Simulation summary

[r²SCAN] one additional Ar atom incorporated in an amorphous TiSi matrix, highest transition state along the easiest infinite diffusion path in a single cell, Ti neighbor distances 2.28/2.30/2.79 Å (remark: a learned potential made the glass; no mode is imaginary here, as the unstable one also moves the host): argon vibrational wavenumber in the fixed host (lowest of three modes) = 162 cm-1, middle of the three Ar normal-mode frequencies in a rigid host = 286 cm-1, argon vibrational wavenumber in the fixed host (highest of three modes) = 323 cm-1
[binary-encounter-Bethe (BEB) theory on G0W0 levels//ωB97X-D3(BJ)] gaseous MnO3Cl, name: chlorotrioxomanganese (remark: not checked against measurements): peak total electron-impact ionisation cross-section = 10.6 Å², electron energy at the ionization cross section maximum = 93 eV
[LDA on PBEsol geometries] nickel monosilicide (NiSi) in Pnma, randomly distributed substitutional Nb on Ni sites, 24% of Ni sites, equivalent to 12.0 per 100 total lattice sites (remark: the lattice partly rebuilt itself on relaxing; a cell changed shape, which a film might not allow; not fully relaxed): g(EF), electronic density of states per atom at the Fermi level = 0.40 states/(eV atom)
[PBE0-D3(BJ)/SMD//B3LYP-D4] aqueous SiH(GeH3)F-GeH3 + OH⁻ reaction (Si–Ge cleavage, SiGe cluster model), associative pathway, 3 additional explicit waters, etchant concentration 1 mol/L (remark: this method missed its lab check; the change with temperature is unreliable; ωB97M-V's barriers for Ge and SiGe are far above those from measured etch rates): log10 k (Eyring, per bond, k in s⁻¹, 80 °C, 1 M etchant) = 6.2
[HSE06] interstitial H in the near-interface region of the Al2SiO5/GaN(0001) system, N-face (000-1) GaN/Al2SiO5 interface 2, 5.1 Å on the GaN side, bonded to 1 N in charge state +1, to 3 Ga in charge state -1 (remark: one site in one model): spin-only total magnetic moment of the supercell, charge state 0 = 1 μB, net atomic charge on the H atom from IAO population analysis, charge state 0 = 0.05 e, largest atomic Hirshfeld spin population, on H, charge state 0 = 0.36 μB
[r²SCAN] ordered Ga0.875Al0.125As in F-43m, Ni_Ga, chemically ordered alloy, 4a site, 4 As neighbors, mean bond length 2.46 Å: number of unpaired electrons per defect of charge 0 = 3, number of unpaired electrons per defect of charge -1 = 2, number of unpaired electrons per defect of charge -2 = 1, μ_Ni in the PAW sphere at defect charge state q = 0 = 1.26 μB, μ_Ni in the PAW sphere at defect charge state q = -1 = 1.10 μB, μ_Ni in the PAW sphere at defect charge state q = -2 = 0.70 μB
[HSE06 on r2SCAN geometries] amorphous 1:3:6 indium-gallium-zinc oxide, O atom (bonded to 2 Ga and 1 Zn; 3.29 Å from the defect) at an O vacancy holding one H (charge +1; as H on metal; the missing O was bonded to 2 Ga and 2 Zn; nearest metals Zn at 1.8 Å, Ga at 1.9 Å, Ga at 2.4 Å, Zn at 2.4 Å and Ga at 3.5 Å) (remark: such values missed their lab check; a learned potential made the glass): ¹⁷O quadrupolar coupling constant C_Q = 4.86 MHz
[r2SCAN+rVV10 on rescaled rev-vdW-DF2 geometries] hydrogen interstitial in the subsurface region of Ti(0001), H areal density 1.9 nm⁻², energetically preferred site between 2.15 and 4.3 Å deep (remark: magnetic, but relaxed without spin): absorption energy of H relative to ½ H2(g) (negative = exothermic) = -0.62 eV
[LDA on r2SCAN+rVV10 geometries] free-standing fluorite (Fm-3m) CeO2(111) slab with 6 cation layers, 1x2 cell, bare film, Y-doped at 2 Ce sites with 1 O vacancy, cell area 102 Å², dopants in the 2nd cation layer (remark: the same calculation in r2SCAN+rVV10 missed its lab check): energy of segregation from the film centre (negative if exothermic) = -0.135 eV per Y
[ωB97M-V//ωB97X-D3(BJ)] gas-phase protolysis Ir(EtCp)(CO)2 + HI → IrI(CO)2 + EtCpH, EtCpH: 1-ethylcyclopentadiene (remark: this method missed its lab check on transition metals' reaction enthalpies): heat of reaction ΔH at 298 K = 87.8 kJ/mol, Gibbs free energy of the products relative to the reactants at 100 °C and 1 bar = 69.7 kJ/mol, Gibbs free energy of the products relative to the reactants at 200 °C and 1 bar = 64.8 kJ/mol, Gibbs free energy of the products relative to the reactants at 300 °C and 1 bar = 60.2 kJ/mol, Gibbs free energy of the products relative to the reactants at 400 °C and 1 bar = 55.6 kJ/mol
[r²SCAN] Ti5Si3 in P63/mcm, He migration by the interstitial mechanism, at the highest saddle for diffusion in three dimensions, He next to 1 Ti and 2 Si: He Bader charge = -0.20 e, V_Bader(He) = 4.0 Å3
[HSE06] amorphous indium zinc oxide (2:1 In:Zn) with one O replaced by Cl, site of an O atom bonded in the pristine cell to Zn at 1.87 Å, In at 2.04 Å, Zn at 2.05 Å (remark: a learned potential made the glass; not checked against measurements; one site in one model; one of its charges may have a lower form; includes a lasting rearrangement of the glass): (+/-) charge transition level below the CBM = -0.97 eV
[r2SCAN molecular dynamics] bixbyite-structure Y2O3(111) carrying 3.1 bridging F per square nanometre after fluorination, recoil ejection of O from the surface, O atom 0.55 Å below the topmost atom, with 3 O-Y bonds to the surface, recoil along the outward surface normal, 1.94 nm² cell, 0 K (remark: not checked against measurements): est. post-escape outward K.E. of O (recoil energy 10.79 eV) = 0.45 eV, est. post-escape outward K.E. of O (recoil energy 13.78 eV) = 3.59 eV
[RPBE on r2SCAN geometries] osmium (Os) in P63/mmc, Re_Os (remark: not checked against measurements): solution energy of Re relative to bulk Re = -0.33 eV
[HSE06 on r2SCAN+rVV10 geometries] 6-layer stack of BN in Ab Bc Ab Bc Ca Ab stacking, stacking listed bottom to top, anions in uppercase (remark: not checked against measurements): Ev(K) vs. top-surface vacuum level = -6.278 eV, VBM weight on layer 1 from the bottom = 98 %, VBM weight on layer 2 from the bottom = 0.00 %, VBM weight on layer 3 from the bottom = 2 %, VBM weight on layer 4 from the bottom = 0.00 %, VBM weight on layer 5 from the bottom = 0.00 %
[HSE06 on r2SCAN+rVV10 geometries] HfS2 (P-3m1) with Ta on 11.1% of the Hf sites (1.7×10²¹ cm⁻³), bulk layered crystal, periodic array of neutral dopants, at the undoped r2SCAN+rVV10 lattice, no spin-orbit coupling (remark: not checked against measurements; its carriers are neither clearly free nor bound): valence-band shift ΔEv relative to the undoped crystal, aligned at the host cores = -0.028 eV, retained spectral weight at the valence band maximum (VBM) = 100 %, proportion of the VBM wavefunction residing on Ta = 0.2 %